Calculated properties

1. regular Si-O bond near the interface of SiO₂ on Si(001), 0.7 Å into the amorphous SiO2 from interface 1, total charge 0, reaction: Si-O + NH3 → Si-NH2 + H-O: RPBE (remark: one path at one site in one model; the bonds that change differ from those named; more than one step, with one saddle converged; not checked against measurements) energy of the transition state relative to the neutral site alone and NH3 in the gas 2.60 eV
2. rhombohedral yttrium oxide fluoride (space group R3̄m), Crᵢ, using elemental reference phases for the atomic chemical potentials: HSE06 (remark: a lower state may be missing; a hybrid suits this metal reservoir poorly; not checked against measurements) formation energy with Fermi level in mid gap 2.54 eV, most stable charge with Fermi level in mid gap 2 e, formation energy with Fermi level at valence band top (charge +4) -7.07 eV, formation energy with Fermi level at valence band top (charge +3) -6.64 eV, formation energy with Fermi level at valence band top (charge +2) -4.10 eV, formation energy with Fermi level at valence band top (charge +1) 0.62 eV
3. Si–N bond cleavage in Si(OH)₃-NHSi(OH)₃ (a silicon nitride cluster model) by HF₂⁻ with NH₄⁺ in aqueous solution, associative route in 1 M pre-associated etchant with 3 extra explicit solvent waters: r2SCAN-D4/SMD//B3LYP-D4 (remark: this method missed its lab check) Gibbs energy of the product complex relative to the separated reactants (25 °C) -51.8 kJ/mol
4. α-Al2O3 (space group R-3c), Y on Al's site next to Y on Al's site, in its lowest form at each charge: HSE06 (remark: not checked against measurements) relaxation volume (charge 0) 25.5 Å³, slope of the formation energy with tensile biaxial strain in the (001) plane (charge 0) -855 meV/%, slope of the formation energy with tensile strain under uniaxial stress along [100] (charge 0, minimum over orientations) -314 meV/%, slope of the formation energy with tensile strain under uniaxial stress along [100] (charge 0, maximum over orientations) -293 meV/%
5. P6_3mc ZnO with a substitutional Br_O concentration of 5.9×10²⁰ cm⁻³ (1.39% of O sites), periodic dopants in charge state q = 0, undoped lattice parameters from r2SCAN, w/o SOC: TASK on r2SCAN geometries (remark: not checked against measurements) dopant scattering potential for electrons (rms matrix element times cell volume, between states 0.40 Å⁻¹ apart and 0.54 eV from the band edge) 83 eV Å³
6. dissociation of adsorbed SiIN(CH₃)₂ into adsorbed SiN(CH₃)₂ and I on Mo/Si-terminated tetragonal MoSi₂(110): harmonic transition-state theory on optB88-vdW//rev-vdW-DF2 (remark: the same calculation in rev-vdW-DF2 missed its lab check on barriers; an adsorbate has partly split; the saddle has no imaginary mode on a rigid slab) log10 of the forward rate constant in s⁻¹ (200 °C) 12.7, log10 of the forward rate constant in s⁻¹ (300 °C) 13.0, log10 of the forward rate constant in s⁻¹ (400 °C) 13.1
7. amorphous Ga2O3, O atom (bonded to 3 Ga; 3.74 Å from the defect) at interstitial H (charge +1; as a hydroxyl; nearest metals Ga at 2.4 Å, Ga at 2.5 Å, Ga at 2.7 Å, Ga at 3.0 Å and Ga at 3.5 Å): LAK on r2SCAN geometries (remark: such values missed their lab check; a learned potential made the glass; includes a lasting rearrangement of the glass) quadrupole coupling C_Q of ¹⁷O 2.61 MHz
8. bare cubic TaN(100), distorted, C atom (bonded to 3 H and Al, and to Ta of the surface) of intact adsorbed AlMe2(OiPr), coverage 0.65 per nm²: r2SCAN on r2SCAN+rVV10 geometries (remark: the thin slab distorts; the surface is metastable, as it has a lower form) Bader charge of C (ground state) -0.64 e, Bader charge of C (with the core hole, counting its charge) -1.42 e, adsorbate's gain of Bader electrons with the core hole (which overstates the charge transfer) 0.36
9. clean Si₀.₅Ge₀.₅(100)-p(2×2) with asymmetric dimers after uptake of 9.8 H/nm², surface unit cell of 1.23 nm²: r2SCAN+rVV10 (remark: a rebuilt layer, which a real surface needn't reach; one random arrangement of the alloy) mean Bader charge (added H bonded to 1 Si) -0.67 e, mean H-Si bond length (added H bonded to 1 Si) 1.491 Å
10. monoclinic hafnium(IV) oxide, Rhᵢ, charge +2, spin 1/2, about Ci symmetry, nucleus: O with 4 Hf at 2.18 to 2.28 Å, 2.61 Å from the atom with the most spin, mean of 2 alike: HSE06 isotropic ¹⁷O hyperfine coupling a -40.7 MHz, axial ¹⁷O hyperfine coupling b (A∥ = a + 2b) -11.7 MHz, net spin on the atom (in its Voronoi cell) 0.074 electrons, net s spin on the atom (in its PAW sphere) 0.005 electrons, net p spin on the atom (in its PAW sphere) 0.059 electrons
11. V2N (space group P-31m), Ta migration by the vacancy mechanism, on V's site, paired with a vacancy of V: PBEsol on r2SCAN geometries (remark: not checked against measurements; activation energies built on it missed their lab check) migration barrier (within the (001) plane) 2.88 eV, upper bound on the migration barrier (in all three dimensions) 2.95 eV, top of the highest hop in which the guest moves (above the lowest guest-vacancy pair) 2.56 eV
12. SiO2 on GaN(1-100), Si atom (bonded to 3 O at 1.59 to 1.85 Å and 1 Ga at 2.51 Å; 1.8 Å from the defect's centre; 0.9 Å into the amorphous SiO2 from the interface) at an N vacancy (charge +1; 0.6 Å into the GaN from the interface) in a stack: r2SCAN ΔSCF on HSE06 geometries (remark: atoms' shifts narrowly missed their lab check; one small model of the interface; atoms move off their sites; the frozen core made Si's shifts 12% too large in test molecules) core-level Si 2p binding-energy shift (relative to the same atom without the defect) 0.75 eV
13. an extra Co atom in amorphous Zn2SiO4, charge -1, Fermi level at mid-gap, mean over cells' lowest sites: PBEsol on r2SCAN geometries (remark: not checked against measurements; a learned potential made the glass) solution energy (against bulk Co) 3.42 eV, solution energy (against a free Co atom) -2.40 eV
14. cubic diamond (carbon), (Be_C + B_C) complex, charge 0, spin 1/2, about Cs symmetry, nucleus: C with 4 C at 1.53 to 1.55 Å, 2.41 Å from the atom with the most spin, mean of 2 alike: DD-PBE0 on HSE06 geometries (remark: probably depends on the cell's size) isotropic ¹³C hyperfine coupling a 10.3 MHz, axial ¹³C hyperfine coupling b (A∥ = a + 2b) 4.53 MHz, net spin on the atom (in its Voronoi cell) 0.030 electrons
15. supported Mn_6 cluster on 1L HfS₂ (1T polytype), adsorbed without reacting with the surface: PBEsol (remark: the same calculation in r2SCAN+rVV10 missed its lab check; the flat form isn't level) energy of the heaped or upright form less the flat-lying form -0.20 eV
16. diamond(111):H, neutral As atom on C's site, surface cell area 0.88 nm²: r2SCAN+rVV10 (remark: a carrier lies partly on the slab's underside; includes a rearrangement of the surface) mean length of the As atom's bonds to the host (in the top atomic layer) 1.89 Å